Simulation summary

Cu6HfZr2As6 [P-31m]
functional: DFT-HSE06
remark: doubtful: it includes the strain energy of another functional's geometry
Cu₂HfAs₂–Cu₂ZrAs₂ mixing energy (P3̄m1 endmembers as reference): 0.468 meV/atom